DFT results

With PBEsol, we obtain for stepped Cu(100) with a single Cu adatom and a close-packed step having Al at every second edge position (remark: the same calculation in r2SCAN+rVV10 missed its lab check on metal adatoms; the added element's arrangement is assumed) an adsorption energy at the step's foot, from the free atom (negative if bound) of -3.795 eV.

Calculations on interstitial Ru in α-Al2O3 in R-3c (in its lowest form at each charge) with r2SCAN (remark: not checked against measurements) yield a transition level above valence band (+3/+2) of 1.13 eV, a pressure coefficient of the transition level's height above the valence band (+3/+2) of -22 meV/GPa and a pressure coefficient of the transition level's depth below the conduction band (+3/+2) of 72 meV/GPa.

Calculations on Al[N(CH3)2]2 adsorbate on Al3Sc(111) with mixed Al/Sc termination with RPBE//rev-vdW-DF2 (remark: the same calculation in rev-vdW-DF2 missed its lab check) yield a formation energy (against Al(s), CH4(g), NH3(g) and H2(g)) of 3.76 eV.

With LAK on r²SCAN geometries, we obtain for a Ga atom (bonded to 4 O; 3.34 Å from the defect) at an O vacancy (charge 0; the missing O was bonded to 2 In and 2 Zn; nearest metals In at 1.7 Å, Zn at 2.1 Å, In at 2.2 Å, Zn at 2.6 Å and Ga at 3.2 Å) in non-crystalline In–Ga–Zn oxide with [In]:[Ga]:[Zn] = 3:1:1 (remark: such values missed their lab check; a learned potential made the glass; the sign means little, as η is near 1) a quadrupole coupling C_Q of ⁷¹Ga of -15.7 MHz.

With HSE06, we obtain for a Pt atom occupying a Ga lattice site in InGaZnO4 (IGZO) in P2/m (Ga and Zn ordered in rows, charge +2, spin 1/2, about C1 symmetry, nucleus: O with 1 Pt at 1.91 Å, 1 Ga at 1.93 Å and 1 Zn at 2.11 Å, 1.91 Å from the atom with the most spin) an isotropic ¹⁷O hyperfine coupling a of -33.0 MHz, an axial ¹⁷O hyperfine coupling b (A∥ = a + 2b) of -22.7 MHz, a quadrupole coupling eQVzz/h of ¹⁷O of 9.94 MHz, a field-gradient asymmetry η of 0.51, a net spin on the atom (in its Voronoi cell) of 0.128 electrons and a net s spin on the atom (in its PAW sphere) of 0.004 electrons.

With r2SCAN, we obtain for an N dangling bond (backed by two Si) with added H near the interface of Si3N4 on Si(001) (3.4 Å into the amorphous Si3N4 from interface 1) (remark: one site in one model; this method missed its lab check) a N-H bond length (charge state 0) of 1.022 Å, a harmonic N-H stretch wavenumber (charge state 0) of 3421 cm-1, an anharmonic N-H stretch wavenumber (charge state 0) of 3272 cm-1, a harmonic N-D stretch wavenumber (charge state 0) of 2499 cm-1 and an anharmonic N-D stretch wavenumber (charge state 0) of 2420 cm-1.

With transition-state theory on optB88-vdW//r²SCAN+rVV10, we obtain for the reaction HfCl4 → HfCl3* + Cl* at a full inhibitor layer of 2,2,6,6-tetramethyl-3,5-heptanedione (enol) (bound by Hthd + OH* → C11H19O2* + H2O; 1.7 per nm²) on a-HfO2 (6.7 OH/nm²) (cell footprint 1.19 nm², gas pressure set to 10 Pa) (remark: not checked against measurements; from a constrained structure, not a true saddle; in the adsorbed product the ligand only bridges to the surface; one patch of a glass that a learned potential made; the product can fall back, so it assumes a further step that takes 1 s; the top may be a constrained point on the way into the layer; with estimated vibrations) a log10 of the net rate per site in s⁻¹, ignoring competing reactions (150 °C) of -11.5, a log10 of the net rate per site in s⁻¹, ignoring competing reactions (250 °C) of -9.5 and a log10 of the net rate per site in s⁻¹, ignoring competing reactions (350 °C) of -8.1.

With PBE0-D3(BJ), we obtain for the gas-phase reaction Pt(CH3)3Cp → Pt(CH3)3 + Cp (remark: not checked against measurements) a reaction enthalpy at 298 K of 296.9 kJ/mol and a reaction entropy at 298 K and 1 bar of 209 J/(mol K).